Ta2ZnBrCl5 in Cm | r2SCAN+D3(BJ) | mass density: 6.012 g/cc | ⟨dNN⟩: 2.464 Å | a-axis length: 14.27 Å | cell parameter along the b axis: 3.322 Å | unit-cell parameter c: 8.456 Å | β (conventional cell): 109.4 °